Computed values

formula, space group, theory, remark, enthalpy of mixing ΔH_mix from the P42/mnm end members SiO₂ and HfO₂ [meV per atom]
HfSiO4, I41md, GGA-PBEsol, doubtful: the cell and its end members may not have kept one structure, 158.8